Simulation summary

1. titanium monosilicide (TiSi) (#62), Brᵢ defect, most stable configuration, Br chemical potential from HBr (reactant) and H₂ (product): PBEsol on rescaled r²SCAN geometries (remark: not checked against measurements; the lowest interstitial has a host atom off its site, which may take a high barrier to reach; in the undisturbed crystal it would dissolve less, bind to vacancies more strongly and perhaps move faster; the small cell strains the interstitial, raising its energy) solution energy without ZPE correction 6.50 eV, solution energy with zero-point vibrational energy (ZPVE) evaluated at the r2SCAN level 6.51 eV
2. precursor complex in the gas-phase ligand metathesis of SiH₃N(CH₃)₂ with SnCl₄ giving SiH₂ClN(CH₃)₂ and SnHCl₃, in the singlet electronic state: ωB97X-D3(BJ) r_Sn–H (bond formed during the reaction) 3.32 Å, Mayer bond index of the Sn-H bond that the reaction creates 0.00
3. monoclinic zirconium dioxide (#14), Sr_{Zr}-Ge_{Zr} complex, charge -1, spin 1/2, about C1 symmetry, nucleus: O with 1 O at 2.12 Å and 3 Zr at 2.13 to 2.16 Å, with the most spin: r²SCAN on HSE06 geometries (remark: this charge is never the stable one) electric quadrupole interaction constant eQV_zz/h of O-17 -6.82 MHz, spin density integrated over the atom's Voronoi cell 0.487 electrons
4. α-cristobalite SiO₂(101) slab bearing 4.9 single silanols (≡Si-OH) per square nanometer of surface, band of the C-C stretch of CH bonded to two C and Ru (mixed with the bend of CH bonded to two C and Ru; scissor of CH2 bonded to C and Ru; one mode per cell) at the reacting site after the step O-H* + Ru(EtCp)(dmpd) → O-Ru(dmpd)* + EtCpH (dmpd = 2,4-dimethylpentadienyl), 1.6 nm² surface cell: r²SCAN+rVV10 (remark: such values missed their lab check in r2SCAN+rVV10; the product may have lower forms) harmonic wavenumber 1508 cm^-1
5. an extra Ni atom in borosilicate glass with four B to 15 Si, Fermi level at mid-gap: HSE06 on r²SCAN geometries (remark: not checked against measurements; the glass is a bond-switching model) most stable charge state 1 e
6. hydroxylated monoclinic HfO₂(001) surface bearing 7.6 bridging OH per nm², reaction O-H* + O-Zr(NMe2)3* → (O)2Zr(NMe2)2* + HNMe2 (later ligand exchange; following O-H* + Zr(NMe2)4 → O-Zr(NMe2)3* + HNMe2; the grafted Zr is bonded to two O and one OH of the surface), cell area 1.06 nm²: r²SCAN+rVV10 (remark: charges from the smooth valence density) net Bader charge of the reacting O at the TS -1.35 e, net Bader charge of the reacting H at the TS 0.60 e, net Bader charge of the reacting Zr at the TS 2.53 e, net Bader charge of the reacting N at the TS -1.30 e
7. fluorinated α-Al2O3(0001), with 10.2 F per nm², ligand transfer F* + Ga(NMe2)3 → NMe2* + GaF(NMe2)2, which hands NMe2 to a top Al atom (originally bonded to 2 O and 2 F), 1.37 nm² cell: ωB97M-V//r²SCAN+rVV10 (remark: not checked against measurements; the starting site has a lower form) adsorption energy of the reactant in the initial state, negative when bound -2.43 eV, E_rxn, isolated reactants to isolated products 0.03 eV, reaction energy before product desorption, relative to the separated reactants -1.89 eV, E_des of the gaseous product 1.92 eV
8. reaction SiH3N(CH3)2* → N(CH3)2* + SiH3* on Si-terminated CoSi2(111) precovered with 3.4 acac per nm², 1.49 nm² cell, acac: acetylacetonate: rev-vdW-DF2 (remark: this method missed its lab check on clean surfaces' barriers; the layer has a lower arrangement that the search missed; the surface itself rearranges; counts from the reactant's rearranged layer; the top may be too high, as its layer is in a higher form than the reactant's; it binds differently on the clean surface; the clean surface's cell may differ in width; the clean surface's value is doubtful) E_TS(covered) − E_TS(clean), both relative to the gas phase 1.58 eV
9. a-In–Ga–Zn–O with cation ratio In:Ga:Zn = 1:4:1, O atom (bonded to 2 In and 2 Ga; to 2 In and 1 Ga without the defect; 3.20 Å from the defect) at interstitial H (charge -1; as H on metal; nearest metals Ga at 1.8 Å, In at 1.9 Å, Ga at 2.2 Å, Ga at 3.2 Å and Ga at 3.3 Å): DFT-r2SCAN (remark: not checked against measurements; a learned potential made the glass; usually not the lowest form at this charge; includes a lasting rearrangement of the glass; without the cell's charged background, about 0.2 eV higher per unit of positive charge; with the core hole its sign may differ) O 1s XPS binding energy shift (initial-state approximation) referenced to the mean of all O sites in the defect-free film 0.05 eV, initial-state O 1s core-level binding energy shift relative to the same atom in the defect-free structure -0.24 eV
10. AlN(101̄0) with 1 ML OH atop surface Al and 1 ML H atop surface N (one per site), gain peak (mostly the O-H stretch of weakly hydrogen-bonded OH bonded to Al) in the infrared difference spectrum (after less before, reacting groups only, field normal to the surface, 20 cm-1 line width) of the step O-H* + Hf(NMe2)4 → O-Hf(NMe2)3* + HNMe2, 0.9 nm² surface cell: r²SCAN+rVV10 (remark: not checked against measurements; noisy force constants; the product may have lower forms) IR intensity increase ΔI per cell, as one line of the same peak height 33 km/mol
11. H₂PO₄⁻-mediated Si–O bond scission in the SiO₂ model cluster Si(OSiH₃)(OH)₂-OH in water, with 3 extra explicit water molecules and 1 M etchant, via an associative route: LC-ωPBE-D3(BJ)/SMD//B3LYP-D4 (remark: this method missed its lab check) ΔG_RC relative to isolated reactants (T = 25 °C) 7.5 kJ mol⁻¹, free energy of the Si–O bond-forming transition state TS1 relative to the isolated reactants at 25 °C 40.7 kJ mol⁻¹, free energy of intermediate 1 (adduct) at 25 °C with respect to the separated reactants 31.6 kJ mol⁻¹, relative free energy of the second transition structure (H transfer) at 25 °C, with the sum of the isolated reactants set to zero 41.0 kJ mol⁻¹, ΔG(separated reactants → adduct Int2) at 25 °C 42.8 kJ mol⁻¹, Gibbs free energy of TS3 (Si-O bond cleavage) relative to the separated reactants at 25 °C 48.7 kJ mol⁻¹
12. vacancy on an N site with O incorporated, near the interface of SiO₂ on Si₃N₄, 1.1 Å deep in a-SiO₂, measured from interface 1: DFT-HSE06 (remark: one site in one model; the defect moves or rebonds away from this site; its rebonding leaves an atom further out short of a bond; not checked against measurements) DFT reaction energy of passivation against O₂ molecules, E_F at mid-gap in amorphous Si₃N₄ (negative values exothermic) -3.83 eV, energy of the passivation reaction with H₂O that releases H₂ (negative = exothermic), E_F at midgap of amorphous Si₃N₄ -1.21 eV
13. 4H-silicon carbide, S_{C}-N_{C} complex, 4H polytype, charge 0, spin 1/2, on the hexagonal site of C and the quasi-cubic site of C, about Cs symmetry, nucleus: Si with 3 C at 1.84 Å and 1 S at 2.33 Å, with the most spin: r²SCAN on HSE06 geometries (remark: probably depends on the cell's size; the isotropic part lacks core polarization) ²⁹Si isotropic hyperfine coupling constant -70.8 MHz, axial component b of the ²⁹Si hyperfine tensor (A∥ = a + 2b) -27.4 MHz
14. beta-silicon nitride (#176), Mg_{Si}-Hf_{Si} complex, M_tot = 1 μ_B at q = -1, M_tot = 0 μ_B at q = -2: DD-r²SCAN + one-dimensional multiphonon theory with HSE06 coupling (remark: from an extrapolated curve; other routes probably dominate; such values missed their lab check badly, and real capture can be far faster) direct multiphonon-emission cross section for valence-band hole capture at 300 K, q = -2 3.8e-17 cm²
15. interfacial In at coincident Ru(0001)/low-quartz SiO₂(0001) (O-terminated), interfacial solute density of one atom per 0.82 nm², 13:4 surface cells in coincidence at 13.9°, SiO₂ side strained by -0.9% and -0.9%: DFT-r2SCAN (remark: not checked against measurements; an idealized interface, with no sites tried inside the SiO2) solute binding energy at the most stable site relative to a substitutional site in bulk Ru, negative if bound -1.82 eV
16. transition state of the gas-phase protolysis Cu(hfac)(vtms) + HI → Cu(vtms)I + Hhfac, singlet path; Hhfac: hexafluoroacetylacetone (enol), hfac: hexafluoroacetylacetonate, vtms: vinyltrimethylsilane, SiC5H12: ωB97X-D3(BJ) magnitude of the imaginary vibrational frequency 433 cm^-1, sum of Hirshfeld charges on the atoms of the first reactant 0.02 e